At the r2SCAN level, a (31$\bar{1}$)-oriented Ti$_{4}$BN$_{3}$ surface (space group #12) shows a work function of 3.40 eV.

At the r2SCAN level, Ta$_{2}$Ge (space group #140) shows a formation energy of -0.33 eV per atom.

At the r2SCAN level, 2H-barium manganite (space group #194) shows a theoretical band gap of 2.70 eV.

At the r²SCAN+rVV10 level, a (10$\bar{1}$4)-oriented Pb$_{4}$GeTeS$_{4}$ surface (space group #160) shows a surface energy of 0.44 J/m².